Computed values

Within rev-vdW-DF2//r2SCAN+rVV10, the reaction Sc (adatom) + Ga (top layer) → Sc (top layer) + Ga (adatom) (incorporation of an adatom) on clean (10-10) surface of GaN (1.32 nm² supercell) (remark: not checked against measurements) is found to have an E_inc (negative = favorable) of -1.63 eV.

The reaction HfCp(NMe2)3 → Hf(C5H5)(NMe2)2* + NMe2* (HfCp(NMe2)3 = (cyclopentadienyl)tris(dimethylamido)hafnium) at a full inhibitor layer of benzenethiol (bound by PhSH → C6H5* + S* + ½ H2; 1.9 per nm²) on bare Ru(0001) (1.57 nm² cell) was studied in rev-vdW-DF2//r2SCAN+rVV10 (remark: not checked against measurements; the inhibitors move aside, over an unknown barrier), where its ΔE_rxn (separated reactants → adsorbed products) equals 0.18 eV.

A C atom (bonded to O and Mo, and to 3 Mo of the surface) of intact adsorbed Mo(CO)6 on Mo(110)-(2×1) with 0.5 ML of O in threefold hollow sites (adsorbate coverage of 0.89 per nm²) was studied in r2SCAN ΔSCF on r2SCAN+rVV10 geometries (remark: its lab check passed, but had no case like this; at best metastable, as a reacted form is lower), where its C 1s binding energy (referenced to the Fermi level, calibrated to one measured line) equals 284.47 eV.

Within LDA, rocksalt GaN co-doped with 2.08% Zn on the cation sublattice and 2.08% O on the anion sublattice (cell and ions relaxed to zero stress, single Ga47ZnN47O SQS cell) (remark: the same calculation in r2SCAN+rVV10 missed its lab check) is found to have an energy referenced to the wurtzite polymorph of 860.0 meV per formula unit.

the gas-phase reaction e + Sn(GeH3)Cl3 → GeH3⁺ + SnCl3 + 2e was studied in ωB97M-V//ωB97X-D3(BJ) (remark: not checked against measurements), where its thermochemical reaction threshold ΔE(0 K) equals 10.52 eV.

Within HSE06 on r2SCAN geometries, an O atom (bonded to 1 In, 1 Ga and 1 Zn at 1.83 to 2.13 Å) in amorphous InGaZnO4 of low density (5.53 g/cm³) (defect-free, quenched sample 5) (remark: such values missed their lab check; a learned potential made the glass) is found to have a C_Q(¹⁷O) of 5.33 MHz.

Within rev-vdW-DF2, Ag in place of one Rh atom in the top plane of the stepped Rh(211) surface is found to have a height of the silver atom over the uppermost atoms of the pristine surface of 0.29 angstrom, an off-site displacement of Ag of 0.30 angstrom, a closest silver–rhodium contact distance of 2.79 angstrom, a Bader charge of the silver atom of 0.02 e and a maximum host-atom displacement Δr_max of 0.08 angstrom.

A full inhibitor layer of acetic acid (bound by AcOH + OH* → C2H3O2* + H2O) on amorphous SiO2 with 4.1 OH per nm² (1.45 nm² cell, 3.4 molecules per nm²) was studied in ωB97M-V//r2SCAN+rVV10 (remark: r2SCAN+rVV10 missed its lab check on layers' densities and losses; one patch of a glass that a learned potential made; the slab has a lower form), where its mean reaction energy per molecule equals 0.03 eV and its reaction energy for re-adsorption of the most weakly bound molecule equals 0.06 eV.

Within r2SCAN ΔSCF, a Ga atom (neighbours O at 1.83, 1.84 and 1.84 Å; H at 1.68 Å; nearest metal Zn at 3.01 Å; 1.68 Å from the defect) at an O vacancy holding one H (charge -1; as H on metal; the missing O was bonded to 2 Ga and 1 Zn; nearest metals Zn at 1.6 Å, Ga at 1.8 Å, Zn at 3.0 Å, Ga at 3.2 Å and Zn at 3.3 Å) in a-Ga-Zn-O (cation ratio Ga:Zn = 1:2) (remark: not checked against measurements; a learned potential made the glass; metals trap two of the electrons, and in HSE06 such forms are almost never as stable as charge +1; without the cell's charged background, about 0.2 eV higher per unit of positive charge) is found to have a Ga 2p chemical shift in binding energy, referenced to the average of all Ga sites in the defect-free film of 0.67 eV.

Zr_i migration in cubic BN (path: the lowest for long-range travel, charge +2) was studied in r2SCAN (remark: not checked against measurements), where its migration energy equals 3.73 eV, its volume of migration, defined as +∂Em/∂p equals -1.5 Å³, its biaxial strain sensitivity of the activation energy for migration, (001) plane, tension positive, signed minimum over orientations equals -62 meV/%, its dE_m/dε for in-plane biaxial strain, (001) plane (ε > 0 in tension, max. over orientations) equals 148 meV/%, its smallest signed change in migration barrier per unit tensile strain over all orientations, uniaxial stress along [110] equals -129 meV/% and its (∂Em/∂ε)_max over orientations, uniaxial stress along [110], tension positive equals 112 meV/%.

C2H6 adsorbed on hydroxylated monoclinic HfO2(-111), with 2.3 terminal OH and 2.3 bridging OH per nm² (coverage 0.76 per nm², intact) was studied in r2SCAN+rVV10, where its E_def,surf equals 0.02 eV, its molecular deformation energy on adsorption equals 0.02 eV, its adsorbate-slab interaction energy, excluding deformation energies equals -0.43 eV and its non-local van der Waals contribution to the adsorption energy equals -0.22 eV.

Within r2SCAN+rVV10//rev-vdW-DF2, CCHCHCCHC(a) → CCHCHC(a) + CHC(a) on the cobalt (0001) surface (remark: not checked against measurements; its magnetic state may differ from rev-vdW-DF2's) is found to have a ΔE_rxn (species adsorbed separately) of -0.04 eV.